First-principles data

CaSnCl4 [C2/m] / r2SCAN+rVV10 / average nearest-neighbor distance at the 3-coordinate Cl site: 2.797 Å
Zr2N2O [C2/m, No. 12] / r²SCAN / lowest q = 0 optical phonon frequency ν_opt (minus sign if imaginary): 121.1 1/cm
MgLu2HfO6 [R-3, No. 148] / r²SCAN / ΔH_f: -3.55 eV/atom
RaBaSe2 [R-3m] / HISS / computed E_gap: 3.20 eV
MgYNO [P4/mmm, No. 123] / MACE-MPA-0 (machine-learned potential) / shear modulus (VRH average): 114.3 GPa / E_Hill: 275.4 GPa / elastic modulus C11: 284.5 GPa / elastic modulus C12: 49.75 GPa / elastic modulus C13: 91.68 GPa / elastic modulus C33: 394.2 GPa
Sr4CaTe5 [I4/mmm, No. 139] / HSE06 (remark: without LO-TO splitting) / maximum zone-center phonon frequency (no LO-TO splitting): 172 1/cm
RbLiI2 [Immm, No. 71] / r²SCAN / density ρ: 3.587 g/cm³ / nearest-neighbor distance averaged over all atoms: 2.992 Å / lattice parameter a: 4.670 Å / b-axis length: 8.236 Å / length of lattice vector c: 16.67 Å / average nearest-neighbor distance around Rb (CN = 16): 4.261 Å
BaSr2NbSn2O9 [P3m1, No. 156] / HSE06 / cell volume per atom: 14.0 Å³/atom
B4P3Sb [P3m1], +0.5% uniaxial strain along [1-100] / r2SCAN+rVV10 (remark: doubtful: the gap is so narrow that the bands may be crossed or inverted) / computed E_gap: 0.10 eV
Ta2HfAl9 [Fmmm, No. 69] / optB88-vdW / cell volume per atom: 16.4 Å³/atom
Ca4Sn2Se5S [C2, No. 5] / r²SCAN / average nearest-neighbor distance around S (CN = 6): 2.927 Å / average nearest-neighbor distance around Se (CN = 6): 2.984 Å
Lu2CrO6 [I-42m, No. 121], at the lattice parameters of Lu2MoO6 / HSE06 (remark: without LO-TO splitting) / maximum zone-center phonon frequency (no LO-TO splitting): 975 1/cm
ScAl2N3 [I-4m2, No. 119] / PET-OMat-S (machine-learned potential) / cell volume per atom: 11.9 Å³/atom
AlIn3P2Sb2 [Cm, No. 8] / HSE06 / computed E_gap: 0.83 eV
CdBeSeTe [Pmm2, No. 25] / r²SCAN (remark: without LO-TO splitting) / maximum zone-center phonon frequency (no LO-TO splitting): 458 1/cm
B2 PtAl [Pm-3m] / LDA / mean density of states in a window of roughly ±0.4 eV centred on E_F: 0.339 states/eV per atom
Ir4GeSi [P4mm, No. 99] / HSE06 / mean density of states in a window of roughly ±0.2 eV centred on E_F: 0.619 states/eV per atom
BaBeSiO4 [Cm, No. 8] / RPA@r2SCAN / ΔH_f: -3.23 eV/atom
CaRu2P2 [I4/mmm, No. 139], at the lattice parameters of CaCo2P2 / PBEsol / mean density of states in a window of roughly ±0.2 eV centred on E_F: 0.392 states/eV per atom
Ga4In2As5Sb [P3m1, No. 156] / r²SCAN (remark: doubtful; metallic, and in good metals electrons carry most of the heat; the lattice part leaves out scattering by electrons, so may be too high) / average lattice thermal conductivity at room temperature: 9.069 W m⁻¹ K⁻¹ / phonon thermal conductivity κ_ph in the plane normal to c at room temperature: 11.36 W m⁻¹ K⁻¹ / c-axis phonon thermal conductivity κ_ph at room temperature: 4.482 W m⁻¹ K⁻¹ / mean phonon thermal conductivity κ_ph at room temperature, excluding phonon-isotope scattering: 9.195 W m⁻¹ K⁻¹
beryllium acetylide (BeC2) [P42/mnm, No. 136] / r2SCAN+rVV10 / density ρ: 1.905 g/cm³ / nearest-neighbor distance averaged over all atoms: 1.414 Å / lattice parameter a: 3.349 Å / average nearest-neighbor distance at the 2-coordinate Be site: 1.743 Å
Sc3CoAl3Si2 [P-62m, No. 189] / TM / cell volume per atom: 16.2 Å³/atom
Cd2AsP3 [C2, No. 5] / B1WC (remark: doubtful: it includes the strain energy of another functional's geometry) / mixing enthalpy with respect to I4122 CdAs2 and I4122 CdP2: 11.51 meV per atom
Pt5InGa [P4/mmm, No. 123] / PBEsol / elastic modulus C33: 243.7 GPa / elastic modulus C44: 79.11 GPa / isotropic Poisson ratio (VRH): 0.360 / longitudinal sound velocity v_l (polycrystalline): 4.144 km s⁻¹ / v_t (polycrystal): 1.939 km s⁻¹ / Debye temperature from elastic wave velocities: 257.1 K